Task: estimate the GGA-PBEsol result for ScGaAl2O6 [Pm].
Answer: mean Sc–neighbor distance (4 nearest neighbors) 2.004 angstrom

Q: What does GGA-PBEsol give for the (100) surface of orthorhombic Ti$_{2}$CSi [Imm2, #44] (7.3 Å thick layer)?
A: The γ$_{surf}$ is 2.28 J/m^2.

Q: What does GGA-PBEsol give for the (11$\bar{2}$0) surface of rhombohedral ordered BiTe$_{0.5}$Se$_{0.5}$ [R$\bar{3}$m, #166] (4.7 Å thick layer)?
A: The ionization energy is 4.48 eV.

Q: What does r2SCAN+rVV10 give for the (0001) surface of low quartz (SiO$_{2}$) (9.2 Å thick layer)?
A: The electron affinity χ is 4.72 eV.
When SiO2 (amorphous) is measured, the electron affinity is 0.9 eV (300 K, approximate).

Q: What does PET-OMat-S (machine-learned potential) give for Co2TiSnO6 [R3]?
A: The average volume per atom is 11.2 Å3/atom.

Q: What does EAM (force field) give for L10 PtPd [P4/mmm]?
A: The average volume per atom is 14.7 Å3/atom.

Q: What does PET-OMat-S+D3(BJ) (machine-learned potential) give for the (11$\bar{2}$0) surface of rhombohedral ordered Mg$_{0.2}$Zn$_{0.8}$S$_{0.2}$Se$_{0.8}$ [R3m, #160] (6.0 Å thick layer)?
A: The γ$_{surf}$ is 0.59 J/m^2.

Q: What does r²SCAN give for V substituting for Sn in HfSnO4 [P-4m2] (1 in 4)?
A: The lattice parameter a is 3.537 angstrom, the unit-cell parameter c is 5.274 angstrom, the average of the 4 shortest interatomic distances from the doping site is 1.877 angstrom and the relative change in mean atomic volume is -2.227 %.

Task: estimate the PBE+D3(BJ) result for Ga2SSe [P-6m2].
Answer: second-order elastic constant C$_{44}$ 9.85 GPa and Poisson's ratio (Voigt–Reuss–Hill average) 0.244

Q: What does GGA-PBEsol give for O on the N site (ON) (site 4 of 4) in trigonal ordered Ga$_{2.5}$Al$_{0.5}$N$_{2}$P [P3m1, #156] (25% O-doped)?
A: The N(E) within ~0.4 eV of E$_{F}$ is 0.131 states/eV per atom.

Q: What does WC give for orthorhombic ordered Rb$_{0.5}$Na$_{0.5}$O [Pmmn, #59] (remark: doubtful: it includes the strain energy of another functional's geometry)?
A: The enthalpy of formation is -1.00 eV/atom.

Task: estimate the GGA-PBEsol result for Sn on the Bi site (SnBi) in tetragonal InBi [P4/nmm, #129] (25% Sn-doped).
Answer: lattice parameter a 4.869 angstrom, unit-cell parameter c 4.729 angstrom, average of the 4 shortest interatomic distances from the doping site 3.190 angstrom and relative change in mean atomic volume -3.824 %